We ran harmonic transition-state theory on optB88-vdW//rev-vdW-DF2 on dissociation of surface-bound cyclo[C(CHCH₃)CHCHCHCH] into cyclo[C(CHCH₂)CHCHCHCH]* and H* on NiAl(100) terminated by Al (remark: the same calculation in rev-vdW-DF2 missed its lab check on barriers; the barrier may be too low, as DFT didn't follow the whole path) and found that its log10 of the forward rate constant in s⁻¹ at 200 °C is 5.4, its log10 of the forward rate constant in s⁻¹ at 300 °C is 6.6, its log10 of the forward rate constant in s⁻¹ at 400 °C is 7.4, its common logarithm of the rate constant of the back reaction in s⁻¹ per site, at 300 °C and unit coverages is 2.0 and its reactive sticking coefficient at 300 °C (log10) is 0.0.

When the CH₃C(CH)NH₂* → CH₂C(CH)NH₂* + H* step on the (101) face of Al/Cu-terminated θ-CuAl₂ is calculated with harmonic transition-state theory on rev-vdW-DF2 (remark: this method missed its lab check on barriers), the log10 of the forward rate constant in s⁻¹ at 200 °C is 1.7, the log10 of the forward rate constant in s⁻¹ at 300 °C is 3.6 and the log10 of the forward rate constant in s⁻¹ at 400 °C is 4.9.

When the reaction cyclo[CH(SiI3)CHCHCHCH]* → (Cp)* + SiI3* on Ni/Si-terminated NiSi(010) (axes b < a < c) is calculated with harmonic transition-state theory on rev-vdW-DF2 (remark: this method missed its lab check on barriers), the log10 of the forward rate constant in s⁻¹ at 200 °C is 3.3, the log10 of the forward rate constant in s⁻¹ at 300 °C is 5.1, the log10 of the forward rate constant in s⁻¹ at 400 °C is 6.4 and the reactive sticking coefficient at 300 °C (log10) is 0.0.

When the reaction Ru(PhEt)(chd)* → Ru(cyclo[C(CH2CH2)CHCHCHCHCH])(chd)* + H* on Ru(10-15) precovered with 11.8 H per nm² (1.69 nm² cell, PhEt: ethylbenzene, chd: 1,3-cyclohexadiene) is calculated with harmonic transition-state theory on rev-vdW-DF2 (remark: this method missed its lab check on clean surfaces' barriers; an adsorbate's ring lies on the surface, and has nearly left its metal; may be too fast, as any rise to the separated fragments isn't counted), the log10 of the forward rate constant in s⁻¹ at 200 °C is 4.5, the log10 of the forward rate constant in s⁻¹ at 300 °C is 5.8 and the log10 of the forward rate constant in s⁻¹ at 400 °C is 6.8.